Calculated properties

ωB97M-V//r2SCAN+rVV10 gives the reaction Al(NMe2)* + F* + HNMe2(g) → Al(NMe2)2* + HF(g) at a top Al atom (originally bonded to 6 F) on 6-fold site of α-AlF₃(011̄2) (1.92 nm² cell) (remark: not checked against measurements; a state may be metastable) a reaction energy of the ligand's uptake of 1.19 eV.
RPBE//r2SCAN+rVV10 gives the reaction Hf(NH2)2* + F* + NH3(g) → Hf(NH2)3* + HF(g) at a top Hf atom (originally bonded to 6 F; already out on the surface, 6.3 Å from its lattice site) on fluorine-terminated m-HfO₂(1̄11) with a F surface density of 18.3 nm⁻² (in a rebuilt form of the surface, 1.31 nm² cell) (remark: not checked against measurements; the surface has many rebuilt forms, and lower ones may exist; the surface is metastable, as it has a lower form) a reaction energy of the ligand's uptake of 0.87 eV.
HSE06-D3(BJ)//r2SCAN+rVV10 predicts that the reaction Hf(CO)* + CO(g) → Hf(CO)2* at a top Hf atom (originally bonded to 6 F) on HfOF₂ (amorphous) (1.39 nm² cell) (remark: not checked against measurements; a state may be metastable; one site of one small amorphous model) has a reaction energy of the ligand's uptake of -0.36 eV.
ωB97M-V//r2SCAN+rVV10 predicts that the reaction Cu* + TMEDA(g) → Cu(TMEDA)* (TMEDA = tetramethylethylenediamine) at a top Cu atom (originally bonded to 3 Cl) on CuCl(110) slab (1.60 nm² cell) (remark: not checked against measurements; the whole slab distorted, so it may not be the real surface) has a reaction energy of the ligand's uptake of -1.14 eV.